## RuAgKF6 (P312), neutral native silver interstitial (Ag_i), 27 atoms/cell
PBEsol+DMFT results
remark: doubtful: the cells may be in different spin or electronic states, so their differences needn't come from the stated change
largest lasting moment of a d shell in the paramagnet: 0.961 μB
largest instantaneous moment of a d shell: 1.297 μB

## Pt3Fe (P6_3/mmc)
PBEsol+DMFT results
largest lasting moment of a d shell in the paramagnet: 2.892 μB
largest instantaneous moment of a d shell: 3.036 μB

## AgV4S8 (I-4m2)
PBEsol+DMFT results
largest lasting moment of a d shell in the paramagnet: 0.693 μB
largest instantaneous moment of a d shell: 1.927 μB
mass enhancement of the quasiparticles: 1.667

## Heusler ZrNi2In (Fm-3m), (110) surface, 4.4 Å film
PBEsol+DMFT results
largest lasting moment of a d shell in the paramagnet: 0.059 μB
largest instantaneous moment of a d shell: 1.012 μB
mass enhancement of the quasiparticles: 1.115

## Ni5Pt4Ir (P4/mmm), palladium dopant on a platinum site (Pd_Pt) (site 2 of 2), dopant: Pd, 25%
PBEsol+DMFT results
largest lasting moment of a d shell in the paramagnet: 0.391 μB
largest instantaneous moment of a d shell: 1.070 μB

## Co2CrGe (Fm-3m), (110) face, film 6.0 angstroms in thickness
PBEsol+DMFT results
largest lasting moment of a d shell in the paramagnet: 3.812 μB
largest instantaneous moment of a d shell: 3.993 μB

## C15 LaRh2 (Fd-3m)
PBEsol+DMFT results
largest lasting moment of a d shell in the paramagnet: 0.060 μB
largest instantaneous moment of a d shell: 1.251 μB

## PtV3Hf2 (R-3m), neutral platinum-site vacancy (v_Pt), 24 atoms/cell
PBEsol+DMFT results
largest lasting moment of a d shell in the paramagnet: 0.323 μB
largest instantaneous moment of a d shell: 1.964 μB